PBEsol ΔSCF on r2SCAN+rVV10 geometries gives a C atom (in C6H19N3Sb; bonded to 3 H and N; C-N 1.48 Å; one of 2 alike) of reacted Sb(NMe2)3 (turned into C6H19N3Sb (with H from the slab, on O)) on silanol-terminated SiO₂ (α-cristobalite, (101) face) with 4.9 single ≡Si–OH sites per nm² (surface coverage 0.61 nm⁻²) (remark: its lab check passed, but had no case like this; other products may be lower; less sure, as electrons probably drifted into a level that the hole pulls down) a core-level C 1s binding energy (from the vacuum level of the adsorbate-free surface, calibrated to one measured line) of 291.76 eV.